DFT results

Task: estimate the r2SCAN+U result for Ta₂MoO₇ (C2/c, #15).
Answer: ρ 7.97 g/cm^3 and formation energy with respect to competing phases 16 meV/atom

Q: What does r2SCAN+U give for YMnBO₅ (P2₁/c, #14)?
A: The net spin moment is 0.00 μB/atom.

Task: estimate the r2SCAN meta-GGA result for SrTiC (P4/nmm) (remark: the magnetic order is undecided).
Answer: net spin moment 0.06 μB/atom

Q: What does r2SCAN+U give for CoFeVO5 (Cmc21)?
A: The formation energy from the elements is -1.88 eV per atom.

Task: estimate the r2SCAN meta-GGA result for ZrMoN₂ (P6₃/mmc, #194).
Answer: ρ 8.20 g/cm^3, formation energy with respect to competing phases 343 meV/atom, cohesive energy Ec 6.16 eV per atom and density of states at the Fermi energy 0.26 per eV per atom

Q: What does r2SCAN+rVV10 give for Bi₂MgHfO₈ (Imm2, #44)?
A: The ρ is 8.18 g/cm^3, the formation energy with respect to competing phases is 63 meV/atom and the cohesive energy Ec is 5.04 eV per atom.

Q: What does r2SCAN meta-GGA give for CoZn (P4/mmm, #123)?
A: The formation energy from the elements is 0.01 eV per atom.

Q: What does PBEsol+DMFT at 600 K, paramagnetic give for MnSi2B2O8 (Pnma)?
A: The maximum DMFT instantaneous local moment √⟨m_z²⟩ is 4.91 μ_B, the largest screened local moment along one axis from paramagnetic DMFT is 4.90 μ_B and the PM-phase electronic gap within DMFT is 6.5 eV.

Q: What does r2SCAN+rVV10 give for Ga₂Nb₃S₆ (R32, #155)?
A: The compression modulus is 38 GPa.

Q: What does r2SCAN meta-GGA give for GeTaO₄ (P2₁/m, #11)?
A: The net spin moment is 0.00 μB/atom.

Task: estimate the r2SCAN meta-GGA result for the (011) surface of RbK2LiGe2Si2 (Pnma) (remark: perhaps lowered by a distortion).
Answer: surface formation energy 0.35 J/m^2

Q: What does r2SCAN meta-GGA give for MoMnC (Pmn2₁, #31)?
A: The net spin moment is 0.00 μB/atom.

Q: What does r2SCAN meta-GGA give for SrScZrN₃ (P2₁/m, #11)?
A: The volume is 13.4 Å3/atom.

Task: estimate the r2SCAN meta-GGA result for Cu₂AtI (I-42d, #122).
Answer: formation energy from the elements -0.09 eV per atom

Q: What does r2SCAN meta-GGA give for TlYNbO2 (P1)?
A: The ρ is 7.70 g/cm^3, the formation energy with respect to competing phases is 137 meV/atom, the cohesive energy Ec is 5.91 eV per atom and the density of states at the Fermi energy is 0.24 per eV per atom.

Q: What does r2SCAN meta-GGA give for a (112) slab of (ClF₆)(BF₄) (P4/n, #85) (remark: perhaps lowered by a distortion)?
A: The surface formation energy is 0.11 J/m^2.

Q: What does r2SCAN meta-GGA give for Ta2NbCo9 (R-3m)?
A: The largest local moment is 0.99 μ_B, the spontaneous magnetization is 0.46 T, the magnitude of the spin polarization at the Fermi level is 90 % and the energy advantage of parallel spin alignment over the best alternative arrangement is 9 meV per magnetic atom.

Task: estimate the r2SCAN+U result for a Mn₂FeOsO₆(01-15) slab (R3, #146) (remark: may be polar).
Answer: surface formation energy 1.21 J/m^2

Task: estimate the r2SCAN meta-GGA result for CaAs₂Se₄ (C2, #5).
Answer: ρ 4.18 g/cm^3, formation energy with respect to competing phases 28 meV/atom and cohesive energy Ec 3.30 eV per atom

Task: estimate the r2SCAN meta-GGA result for a CoPd₅Si₃(010) slab (Amm2, #38).
Answer: WF 4.64 eV

Q: What does r2SCAN meta-GGA give for a NaBa₄YIr₂O₁₂(0001) slab (R-3m, #166)?
A: The surface formation energy is 0.82 J/m^2.

Q: What does r2SCAN meta-GGA give for NaPdZn (P2/m, #10)?
A: The ρ is 4.96 g/cm^3, the formation energy with respect to competing phases is 16 meV/atom, the cohesive energy Ec is 2.60 eV per atom and the density of states at the Fermi energy is 0.30 per eV per atom.

Q: What does r2SCAN meta-GGA give for YInN2 (R3m)?
A: The formation energy from the elements is -0.96 eV per atom.

Q: What does r2SCAN+rVV10 give for H₆B₈O₁₅ (Aem2, #39)?
A: The ρ is 2.78 g/cm^3, the formation energy with respect to competing phases is 29 meV/atom and the cohesive energy Ec is 5.80 eV per atom.